Simulation summary

* tetragonal Ti2RhCu2Ge2Si2 (space group No. 99): r²SCAN ΔE_f -0.4 eV per atom